Simulation summary

Q: What does PBEsol give for Pu4O4ICl3 in #107 (remark: doubtful: the cell and its end members may not have kept one structure)?
A: The mixing energy relative to PuOCl and PuOI in the P4/nmm structure is 30.97 meV/atom.